Computed values

formula & space group & system & theory & remark & formation energy [eV] \\
\hline
Nb₂V₃Al intermetallic & R3̄m, rhombohedral & neutral Al-on-Nb antisite defect (Al_Nb), 24 atoms per supercell, pure elements as reference & r2SCAN+rVV10 & doubtful: it includes the strain energy of another functional's geometry & 0.42 \\
magnesium rhodium nickel nitride MgRh₂NiN & P4/mmm, tetragonal & neutral missing Ni atom (v_Ni), 30 atoms per supercell, pure elements as reference & r²SCAN & - & 0.56 \\
ZrTi₃Au₄ intermetallic & P4mm, tetragonal & neutral O interstitial (Oᵢ), 32 atoms per supercell, pure elements as reference & SevenNet-0 (machine-learned potential) & - & -3.40 \\
Y₆PtIn₂ intermetallic & P6̄2m, hexagonal & neutral native Pt interstitial (Ptᵢ), 27 atoms per supercell, pure elements as reference & MACE-MPA-0 (machine-learned potential) & - & -1.30 \\
silver copper tin telluride AgCuSnTe₃ & P2₁/m, monoclinic & neutral Te-on-Ag antisite defect (Te_Ag), 24 atoms per supercell, pure elements as reference & HSE & doubtful: it includes the strain energy of another functional's geometry & 0.16 \\
Rh2In5 & C2/m & neutral In vacancy (12-fold site), 28-atom cell, Rh-rich & GGA-PBEsol & - & 0.52 \\
Y₂Ir₃Zn intermetallic & R3̄m, rhombohedral & neutral missing Y atom (v_Y), 24 atoms per supercell, pure elements as reference & r²SCAN & - & 2.76 \\
HgCu₂Br₃I & P1, triclinic & neutral missing Cu atom (v_Cu) (site 1 of 2), 35 atoms per supercell, pure elements as reference & rev-vdW-DF2 & doubtful: it includes the strain energy of another functional's geometry & -0.25 \\
Mo₃S₅Se & P3m1, trigonal & neutral Mo-on-S antisite defect (Mo_S) (site 3 of 5), 36 atoms per supercell, pure elements as reference & TM & doubtful: it includes the strain energy of another functional's geometry & 5.35 \\
Sc₉ZrAl₂ intermetallic & P4/mmm, tetragonal & neutral Zr-on-Sc antisite defect (Zr_Sc) (site 3 of 4), 24 atoms per supercell, pure elements as reference & HSE & doubtful: it includes the strain energy of another functional's geometry & 0.07 \\
La₃ScNi₈ intermetallic & Cm, monoclinic & neutral missing La atom (v_La) (next to 1 La, 12 Ni and 3 Sc), 36 atoms per supercell, pure elements as reference & r²SCAN & - & -0.14 \\
CuRb₄Si₂O₇ & P1̄, triclinic & neutral missing Rb atom (v_Rb) (11-fold site), 28 atoms per supercell, pure elements as reference & MACE-MPA-0 (machine-learned potential) & - & 2.69 \\
rubidium lithium silver bromide RbLiAg₂Br₄ & I222, orthorhombic & neutral missing Br atom (v_Br), 32 atoms per supercell, pure elements as reference & PET-OMat-S+D3(BJ) (machine-learned potential) & - & 3.07 \\
Ba2Pd6AuB & R-3m & neutral Pd-on-Au antisite, 40-atom cell, from the pure elements & r2SCAN+rVV10+SOC & doubtful: it includes the strain energy of another functional's geometry & 0.71 \\
Sc₆Ru₅Fe intermetallic & Immm, orthorhombic & neutral Fe-on-Ru antisite defect (Fe_Ru) (site 3 of 3), 24 atoms per supercell, pure elements as reference & LDA & doubtful: it includes the strain energy of another functional's geometry & 1.10 \\
Ca₂RhZn₃ intermetallic & R3̄m, rhombohedral & neutral Rh-on-Ca antisite defect (Rh_Ca), 24 atoms per supercell, pure elements as reference & GGA-PBEsol & - & 0.39 \\
Ca2SnBiO6 & R3 & neutral H interstitial, 30-atom cell, from the pure elements & r2SCAN+SOC & - & 1.33 \\
manganese indium tin oxide MnIn₂SnO₆ & R3̄, rhombohedral & neutral missing In atom (v_In), 30 atoms per supercell, pure elements as reference & r²SCAN & not the ground state & 3.79 \\
calcium ruthenium phosphide CaRu₂P₂ & I4/mmm, tetragonal & neutral C interstitial (Cᵢ), 25 atoms per supercell, pure elements as reference & HSE & doubtful: it includes the strain energy of another functional's geometry & 1.96 \\
Ti5Cu3 & P4/mmm & neutral Ti vacancy (site 3 of 3), 32-atom cell, Cu-rich & r²SCAN & - & 3.10 \\
yttrium rhodium gallium silicide YRh₂GaSi & P4/nmm, tetragonal & neutral missing Si atom (v_Si), 30 atoms per supercell, pure elements as reference & HSE & doubtful: it includes the strain energy of another functional's geometry & 3.28 \\
hafnium titanium carbide Hf₃TiC₄ & Pmmm, orthorhombic & neutral missing Ti atom (v_Ti), 32 atoms per supercell, pure elements as reference & GGA-PBEsol & - & 8.86 \\
BiCa₂SbO₆ & R3, rhombohedral & neutral missing O atom (v_O) (4-fold site), 40 atoms per supercell, pure elements as reference & GGA-PBEsol & - & 3.92 \\
HfSc₂SiO₇ & Cm, monoclinic & neutral missing Hf atom (v_Hf), 44 atoms per supercell, pure elements as reference & TM & doubtful: it includes the strain energy of another functional's geometry & 16.26 \\
Ga3AlP3Sb & Amm2 & neutral Ga-on-Al antisite, 32-atom cell, from the pure elements & r2SCAN+D4 & - & 0.18 \\
MgInAl intermetallic & P4/nmm, tetragonal & neutral Al-on-In antisite defect (Al_In), 54 atoms per supercell, pure elements as reference & r²SCAN & - & 0.35 \\
InAl4N5 & Imm2 & neutral Al interstitial, 50-atom cell, from the pure elements & PET-OMat-S+D3(BJ) (machine-learned potential) & - & 4.25 \\
Lu₄Se₃S & Pm3̄m, cubic & neutral missing Lu atom (v_Lu) (next to 2 S and 4 Se), 32 atoms per supercell, pure elements as reference & GGA-PBEsol & - & 0.07 \\
ScInGe2O7 & C2 & neutral O vacancy (site 1 of 4), 33-atom cell, from the pure elements & r²SCAN & - & 3.82 \\
NbNiCuAl intermetallic & F4̄3m, cubic & neutral Al-on-Nb antisite defect (Al_Nb), 32 atoms per supercell, pure elements as reference & vdW-DF & doubtful: it includes the strain energy of another functional's geometry & -0.93 \\
La2RuPt3As4 & P-4m2 & neutral As vacancy (site 2 of 3), 30-atom cell, from the pure elements & GGA-PBEsol & - & 1.03 \\
AlGa₆As₄Sb₃ & P1, triclinic & neutral As-on-Sb antisite defect (As_Sb) (site 3 of 3), 28 atoms per supercell, pure elements as reference & SCAN+rVV10 & doubtful: it includes the strain energy of another functional's geometry & -0.38 \\